Simulation summary

Compound; System; Theory; Remark; Co 2p3/2 CLS relative to the substrate component [eV]
CoSi2(111) without adsorbates, its outer trilayer consisting of one Co plane between two Si planes; "surface Co atom (bonded to 7 Si, and to C of the adsorbate; 0.4 Å below the adsorbate-free surface's top heavy atom) beside reacted EtCOOH (split into C3H5O (on Co and Si) and OH (on Si)), surface coverage 0.91 nm⁻²"; PBEsol ΔSCF on r²SCAN+rVV10 geometries; "its lab check passed, but had no case like this; other products may be lower"; 0.36